Calculated properties

[HISS] SrWGaO5 (C2/c), (110) surface, 10.3 Å film (remark: doubtful: it includes the strain energy of another functional's geometry): surface energy = 0.77 J/m²
[r2SCAN] CrKCs2Br6(110) (Fm-3m, no. 225), 7.9 Å thin film: surface energy = 0.17 J/m²
[r2SCAN] CoPtCuAl5 (P4mm), (110) surface, 10.0 Å film: surface energy = 1.45 J/m²
[HSE06] AcOCl (P4/nmm), (100) surface, 4.2 Å film: surface energy = 0.49 J/m²
[HSE03] CoNbGe(100) (Pnma, no. 62), 9.4 Å thin film (remark: doubtful: it includes the strain energy of another functional's geometry): surface energy = 2.83 J/m²
[r²SCAN+SOC] GaAu2La2(100) (P4/mbm, no. 127), 11.8 Å thin film (remark: doubtful: it includes the strain energy of another functional's geometry): surface energy = 1.11 J/m²
[SevenNet-0 (machine-learned potential)] Hf2Ge(101) (I4/mcm, no. 140), 4.1 Å thin film: surface energy = 1.79 J/m²
[HSE12s] Ni2Zr3Si4(010) (C2/m, no. 12), 7.8 Å thin film (remark: doubtful: it includes the strain energy of another functional's geometry): surface energy = 2.10 J/m²
[BEEF-vdW] Au2Co3Ta2(0001) (R-3m, no. 166), 6.6 Å thin film: surface energy = 1.08 J/m²
[r²SCAN+rVV10] Pd8Fe2Cr(001) (C2/m, no. 12), 11.6 Å thin film (remark: not the ground state; doubtful: it includes the strain energy of another functional's geometry): surface energy = 2.15 J/m²
[PET-MAD-S 1.6 (machine-learned potential)] Al2PN (Cm), (010) surface, 15.6 Å film: surface energy = 0.97 J/m²
[HSE06] Al3Ta2(100) (Fdd2, no. 43), 6.8 Å thin film (remark: doubtful: it includes the strain energy of another functional's geometry): surface energy = 1.74 J/m²
[PET-OMAD-S (machine-learned potential)] AlY8(110) (I4/mmm, no. 139), 7.4 Å thin film: surface energy = 0.91 J/m²
[LDA] SnTa8(110) (I4/mmm, no. 139), 13.9 Å thin film (remark: doubtful: it includes the strain energy of another functional's geometry): surface energy = 3.32 J/m²
[PBEsol] Cd2OSe(100) (Cmc21, no. 36), 5.6 Å thin film: surface energy = 0.60 J/m²
[r2SCAN] AlCdAsSe(11-20) (R3m, no. 160), 8.2 Å thin film: surface energy = 0.53 J/m²